Calculated properties

Calculations on EuYSi2O7 [No. 5] with r²SCAN yield a Eu local moment of 5.94 Bohr magnetons. Calculations on orthorhombic NbO(PO4) [No. 62] with r2SCAN shifted to the HSE06 gap yield a direct absorption edge (α = 1 μm⁻¹) of 3.81 eV, a calculated onset energy in excess of the band gap E_g of 0.05 eV, a direct absorption edge (α = 10 μm⁻¹) of 4.60 eV, an α at 589 nm (direct transitions only) of 0.00 per μm and a photovoltaic efficiency limit of a 0.5 μm film from direct optical transitions of 0.2 %. Calculations on Co3GeSi2 [P6/mmm] with r²SCAN (remark: metallic, and in good metals electrons carry most of the heat) yield a bulk/shear modulus ratio of 1.58, a longitudinal wave velocity of 7.37 km s⁻¹, a v_t of 4.32 km s⁻¹, an average sound speed v_avg of 4.79 km s⁻¹, a Debye temperature θ_D of 613 K and an amorphous limit of the lattice thermal conductivity of 1.6 W/m·K. Calculations on Sc4CoIr2Zn [No. 166] with r²SCAN yield a magnitude of the Zn quadrupole coupling constant of 1.62 MHz and a max. NQR freq. (Zn) of 0.487 MHz.